Calculated properties

glassy InGaZnO4, Zn atom (bonded to 5 O; 2.60 Å from the defect) at interstitial H (charge +1; as a hydroxyl; nearest metals In at 2.4 Å, Zn at 2.5 Å, Zn at 2.6 Å, In at 2.6 Å and Ga at 2.7 Å) by r2SCAN meta-GGA (remark: such values missed their lab check; a learned potential made the glass) => quadrupole coupling C_Q of ⁶⁷Zn 27.1 MHz, field-gradient asymmetry η 0.30